{"compound": "Sn3NiSr", "space_group": "I4mm, tetragonal", "method": "HSE06", "remark": "doubtful: it includes the strain energy of another functional's geometry", "formation energy from the elements [eV/atom]": -0.46}
{"compound": "PdNi", "space_group": "Cmcm", "system": "spins ferromagnetic", "method": "PBEsol", "formation energy from the elements [eV/atom]": 0.07}